[DFT-LDA] (110) Si₄TiW surface (F222, orthorhombic), 4.0 Å thick film: average nearest-neighbour interatomic distance = 2.532 Å, geometric slab thickness excluding atomic radii = 2.338 Å, minimum distance between any two atoms = 2.490 Å
[GGA-PBE] (010) IrNiSi₂ surface (Pmc2₁, orthorhombic), 11.9 Å thick film: average nearest-neighbour interatomic distance = 2.328 Å, geometric slab thickness excluding atomic radii = 10.79 Å, minimum distance between any two atoms = 2.310 Å
[r2SCAN+D3(BJ)] orthorhombic PSi, ultrathin sheet, layer count 2: average nearest-neighbour interatomic distance = 2.257 Å, thickness between the outermost atoms = 11.53 Å, average spacing between adjacent layers = 6.869 Å
[GGA-PBEsol] (110) AgCdLi₂ surface (F4̄3m, cubic), 4.6 Å thick film: average nearest-neighbour interatomic distance = 2.781 Å, geometric slab thickness excluding atomic radii = 3.213 Å, minimum distance between any two atoms = 2.751 Å
[GGA-PBEsol] (101̄0) N₃NbTa₂ surface (P6̄2m, hexagonal), 4.5 Å thick film: average nearest-neighbour interatomic distance = 2.003 Å, geometric slab thickness excluding atomic radii = 3.415 Å, minimum distance between any two atoms = 1.992 Å
[DFT-LDA] MgO, (001) film, about 8 Å thick, with Te for the outermost O: average nearest-neighbour interatomic distance = 2.367 Å, thickness between the outermost atoms = 12.58 Å, distance from a substituted site to the nearest host atom in the film = 3.552 Å
[PBE+D3(BJ)] In₂SSe (Cm, monoclinic), ultrathin sheet, 1-layer-thick film: average nearest-neighbour interatomic distance = 2.578 Å, thickness between the outermost atoms = 5.471 Å, lattice constant a = 3.952 Å, b-axis length = 20.49 Å
[r²SCAN] (112̄0) MgO₂Zn surface (R3m, rhombohedral), 8.1 Å thick film: average nearest-neighbour interatomic distance = 1.917 Å, geometric slab thickness excluding atomic radii = 6.445 Å, minimum distance between any two atoms = 1.847 Å
[r²SCAN] (112̄0) As₅Ga₂In₃ surface (R3m, rhombohedral), 8.4 Å thick film: average nearest-neighbour interatomic distance = 2.513 Å, geometric slab thickness excluding atomic radii = 7.118 Å, minimum distance between any two atoms = 2.425 Å
[GGA-PBEsol] (0001) As₂Cd₂Sr surface (P3̄m1, trigonal), 7.3 Å thick film: average nearest-neighbour interatomic distance = 2.734 Å, geometric slab thickness excluding atomic radii = 4.955 Å, minimum distance between any two atoms = 2.613 Å
[GGA-PBEsol] (010) Au₃Pt surface (C2/m, monoclinic), 5.7 Å thick film: average nearest-neighbour interatomic distance = 2.723 Å, geometric slab thickness excluding atomic radii = 4.131 Å, minimum distance between any two atoms = 2.696 Å
[GGA-PBE] (100) tetragonal HfO₂ surface, 14.4 Å thick film: average nearest-neighbour interatomic distance = 2.052 Å, geometric slab thickness excluding atomic radii = 13.21 Å, minimum distance between any two atoms = 2.017 Å
[GGA-PBEsol] (100) CaGe₂Ni₂ surface (I4/mmm, tetragonal), 6.1 Å thick film: average nearest-neighbour interatomic distance = 2.424 Å, geometric slab thickness excluding atomic radii = 4.265 Å, minimum distance between any two atoms = 2.236 Å
[GGA-PBE] strontianite (CO₃Sr), (001) facet, 17.0 Å thick film: average nearest-neighbour interatomic distance = 1.549 Å, geometric slab thickness excluding atomic radii = 15.54 Å, minimum distance between any two atoms = 1.283 Å
[GGA-PBEsol] S phase (Al₂CuMg), (001) facet, 7.0 Å thick film: average nearest-neighbour interatomic distance = 2.483 Å, geometric slab thickness excluding atomic radii = 6.053 Å, minimum distance between any two atoms = 2.416 Å
[GGA-PBE] SnS2 (Fd-3m), (001) surface, 5.3 Å film: average nearest-neighbour interatomic distance = 2.494 Å, geometric slab thickness excluding atomic radii = 3.009 Å, minimum distance between any two atoms = 2.480 Å